Computed values

| compound | theory | interior Si 2p3/2 XPS peak position (ca. 4 Å deep) on a vacuum-referenced binding-energy scale calibrated with one measured line [eV] |
|---|---|---|
| H/Si(100)-(2×1) (1 ML, one H per dimer atom) | PBEsol ΔSCF on r²SCAN+rVV10 geometries | 103.99 |